CCSD(T)//ωB97X-D3(BJ) run on the gas-phase dissociation SbHF → SbF + H (remark: not checked against measurements) finished: BDE at 0 K = 2.52 eV
RPBE run on an O vacancy near the interface of orthorhombic Hf0.5Zr0.5O2(100) on amorphous SiO2, 1.8 Å into the amorphous SiO2 from interface 1, total charge 0, reaction: Si-Si + H2 → Si-H + H-Si (remark: one path at one site in one model; not checked against measurements) finished: activation barrier in the forward direction = 2.45 eV
PBEsol on rescaled r2SCAN geometries run on Ag (space group Fm-3m), isolated 1.74 nm thick (110) slab, number of atomic layers: 12, T: 300 K, transport axis: [001] (remark: not checked against measurements) finished: ballistic-limit G/W = 17.2 G₀/nm, specific ballistic conductance Gb/A = 0.775 ×10¹⁵ S/m², area-normalized ballistic conductance relative to bulk = 0.890, conductivity relative to bulk at the same constant relaxation time = 0.748
r2SCAN-D4//ωB97X-D3(BJ) run on gas-phase DEA reaction SeBr(NH2) + e⁻ → Se(NH2)⁻ + Br (remark: not checked against measurements) finished: thermochemical threshold at 0 K = 0.90 eV
ωB97M-V/C-PCM//B3LYP-D4 run on Ge–H bond cleavage by F⁻ in the germanium cluster model Ge(GeH3)2F–H in aqueous solution, plus 3 explicit H2O, etchant conc. 1 M, proceeding associatively (remark: this method missed its lab check; a structure keeps a stray imaginary mode) finished: free energy of the product complex with respect to the isolated reactants at 25 °C = -7.1 kJ/mol
r2SCAN+rVV10 run on sphalerite-type Al0.83Sc0.17N with Lu occupying 12.5% of the cation sublattice, zero external stress, random alloy modelled by one Al34Sc8Lu6N48 SQS (remark: not checked against measurements) finished: energy above the wurtzite phase = 102.2 meV per formula unit
r2SCAN ΔSCF on r2SCAN+rVV10 geometries run on bare Co(0001) slab, surface Co atom (bonded to 9 Co, and to C of the adsorbate; level with the adsorbate-free surface's top heavy atom) beside reacted thiophene (rearranged), at a coverage of 1.19/nm² (remark: its lab check passed, but had no case like this; other products may be lower; about the mean of a spin-split line) finished: binding energy offset of the cobalt 2p3/2 photoemission peak from the substrate's own peak = 0.00 eV, initial-state contribution to the Co 2p3/2 core-level shift relative to the substrate peak = -0.06 eV, relaxation contribution to the Co 2p3/2 chemical shift with respect to the substrate peak = 0.06 eV
PW6B95-D3(BJ)//ωB97X-D3(BJ) run on encounter complex of Mo(CO)5 and CH3OH en route to the oxidative-addition product MoH(CH3O)(CO)5 in the gas phase, multiplicity: singlet (remark: not checked against measurements) finished: ΔH(298 K) relative to separated reactants = -84.6 kJ/mol
HSE06 on r2SCAN geometries run on low-density a-InGaZnO4 (ρ = 5.53 g/cm³), O atom (bonded to 1 In, 1 Ga and 1 Zn; to 2 Ga and 1 Zn without the defect; 3.78 Å from the defect) at an O vacancy (charge +2; the missing O was bonded to 3 In and 1 Zn; nearest metals In at 2.2 Å, In at 2.4 Å, In at 2.8 Å, In at 3.3 Å and Zn at 3.5 Å) (remark: such values missed their lab check; a learned potential made the glass; includes a lasting rearrangement of the glass) finished: electric quadrupole coupling constant C_Q of the O-17 nucleus = 6.11 MHz
ωB97M-V//ωB97X-D3(BJ) run on SiFI2⁺ → SiI2⁺ + F (gas phase) (remark: not checked against measurements) finished: energy change on dissociation at 0 K = 5.84 eV
r2SCAN+rVV10 run on (0001)-oriented WZ AlN between two shorted SrNbO3(001) electrodes terminated by SrO planes, 8 cation planes thick, cubic perovskite SrNbO3 strained to fit the film, abrupt single-domain model, planes counted from the interface that the polarization points away from (remark: not checked against measurements; the electrode is strained by up to 5.7%; an electrode reconstructed) finished: layer-averaged cation Bader charge (cation layer 7) = 2.39 e, layer-averaged cation Bader charge (cation layer 8) = 2.25 e
optB88-vdW//rev-vdW-DF2 run on the reaction Ru(C6H6)(chd)(g) → Ru(s) + chd(g) + C6H6(g), chd: 1,3-cyclohexadiene (remark: this method missed its lab check, putting depositions too far uphill) finished: electronic energy change of the reaction, ΔE = -0.95 eV, thermodynamic driving force as ΔG of reaction at 200 °C, each gas at 1 bar = -1.75 eV, thermodynamic driving force as ΔG of reaction at 300 °C, each gas at 1 bar = -1.90 eV, thermodynamic driving force as ΔG of reaction at 400 °C, each gas at 1 bar = -2.06 eV
ωB97M-V/C-PCM//B3LYP-D4 run on breaking of the Si-Ge bond in a cluster model of SiGe, SiH2(GeH3)-GeH3, on reaction with F⁻ in the aqueous phase, plus 3 explicit H2O, etchant conc. 1 M, proceeding associatively (remark: this method missed its lab check) finished: G_rel of the reactant complex (RC) at 25 °C, with the infinitely separated reactants set to zero = 45.0 kJ/mol, Gibbs free energy change at 25 °C from the separated reactants to transition state 1 (Si-F bond-forming step) = 49.5 kJ/mol, ΔG of the first intermediate (adduct) vs. separated reactants at 25 °C = 41.3 kJ/mol, relative Gibbs energy ΔG of INT2 (bond cleaved, incoming group bound to the central atom, 25 °C, separated reactants as zero) = 63.6 kJ/mol, ΔG(INT3) vs. separated reactants (bond broken, new group on the center, 25 °C) = 55.7 kJ/mol, G_rel of the 4th TS (H transfer, 25 °C, zero at separated reactants) = 69.3 kJ/mol
GGA-PBEsol run on Ruddlesden-Popper Sr3Ti2O7 with 1 Al for Ti and 1 Nb for Ti in 2 formula units, lowest arrangement found, stress-free, space group Amm2 (remark: not checked against measurements) finished: calculated bandgap energy = 1.90 eV
r2SCAN+rVV10 run on NH2/NH-terminated amorphous Si3N4 (4.3 NH2/nm², 4.3 NH/nm²), reaction [C4H8O]* + Ru(tmm)(CO)3 → [C4H8O]Ru(tmm)(CO)2* + CO (Ru(tmm)(CO)3 = tricarbonyl(trimethylenemethane)ruthenium) at a full inhibitor layer of butanal (bound by butanal → C4H8O*; 0.9 per nm²), simulation cell cross-section 1.16 nm² (remark: a spectator ligand has slipped on or left its metal; one patch of a glass that a learned potential made; the slab has a lower form) finished: transition-state Bader charge of the reacting O atom = -1.35 e, transition-state Bader charge of the reacting Ru atom = 0.91 e, transition-state Bader charge of the reacting C atom = 1.13 e
transition-state theory on r2SCAN+rVV10 run on W(110) (clean surface), reaction Hf(OtBu)4 → Hf(OtBu)3* + OtBu* (Hf(OtBu)4 = tetrakis(tert-butoxo)hafnium) at a full inhibitor layer of ethanol (bound by EtOH → C2H5O* + ½ H2; 6.7 per nm²), less one molecule per cell,, in-plane cell area 1.48 nm², pressure of the gas 10 Pa (remark: not checked against measurements; a higher saddle may lie on the way; a product has no bond to the surface, and might desorb; an inhibitor lifts off the surface, over an unknown barrier; from a constrained structure, not a true saddle; includes a rearrangement of the surface; the inhibitors move aside, over an unknown barrier; the product can fall back, so it assumes a further step that takes 1 s; the reference layer relaxed to a lower form; with estimated vibrations) finished: lg(r_net / s⁻¹) per site, competing pathways excluded, T = 150 °C = -30.4, lg(r_net / s⁻¹) per site, competing pathways excluded, T = 250 °C = -28.8, lg(r_net / s⁻¹) per site, competing pathways excluded, T = 350 °C = -27.6
r2SCAN on r2SCAN+rVV10 geometries run on bare Mo(110), Cl atom (bonded to 3 Mo of the surface; one of 2 alike) of reacted SiCl2 (split into Si (on Mo) and 2 × Cl (on Mo)), coverage 0.89 per nm² (remark: other products may be lower) finished: ground-state Bader charge of Cl = -0.63 e, Bader atomic charge q(Cl) in the core-hole final state, hole charge counted = -0.11 e, adsorbate Bader electron gain in the core-hole state (overstates charge transfer) = 0.53
r2SCAN+rVV10 run on methylated amorphous SiO2 (a model of SiOCH), with 2.8 Si-CH3 and 1.4 OH per nm², reaction O-H* + HfCp(NMe2)3 → O-Hf(NMe2)3* + CpH (HfCp(NMe2)3 = (cyclopentadienyl)tris(dimethylamido)hafnium), 1.45 nm² cell (remark: this method missed its lab check on barriers; one patch of a glass that a learned potential made; the slab may have a lower form) finished: ΔE‡ (from the adsorbed state) = 1.13 eV, apparent barrier (transition state vs. separated reactants) = 0.12 eV
a collision-limit estimate on r2SCAN-D4//PBE0-D3(BJ) run on gas-phase reaction PMe2F → PMe2 + F (remark: not checked against measurements) finished: upper-bound log10 k(p→∞) at 200 °C, with k in s⁻¹ = -36.6, upper-bound log10 k(p→∞) at 300 °C, with k in s⁻¹ = -27.2, upper-bound log10 k(p→∞) at 400 °C, with k in s⁻¹ = -20.6
PBE0-D3(BJ) run on gas-phase reaction Ge(OMe)2 → Ge(OMe) + OMe (remark: not checked against measurements) finished: bond dissociation enthalpy at 298 K = 365.9 kJ/mol, ΔS of reaction at T = 298 K and p = 1 bar = 162 J/(mol K)
PBE0-D3(BJ)//ωB97X-D3(BJ) run on gas-phase dissociative electron attachment e⁻ + Ta(SiMe3)Cl4 → Ta(SiMe3)Cl3 + Cl⁻ (remark: not checked against measurements) finished: thermochemical threshold at 0 K = 0.40 eV
scalar-relativistic LDA run on free pair of neutral iridium and platinum atoms, lowest state found, E(AB) − E(A) − E(B) (remark: not checked against measurements) finished: potential energy of interaction with the atoms 1 Å apart = 313.4 eV
TASK run on W substituting for Ga, with H added, near the a-Al2O3/a-InGaZnO4 interface, in the amorphous InGaZnO4, 0.5 Å away from interface 1 (remark: one site in one model; the glass itself may hold the carrier; the passivant doesn't stay bonded at the defect; includes a wider rearrangement of the stack; the same calculation in HSE06 missed its lab check) finished: thermodynamic transition level ε(+4/+2) relative to the valence band maximum of amorphous InGaZnO4 = 1.99 eV
B3LYP-D4/C-PCM with 12 explicit outer waters run on [CoF(H2O)5]+ in water, octahedral coordination, spin quartet finished: mean bond length ⟨Co–F⟩ = 2.086 Å, mean Co–O(water) bond distance = 2.138 Å, number of solute–outer water hydrogen bonds with the solute as donor = 10, no. of H-bonds accepted from outer H₂O = 6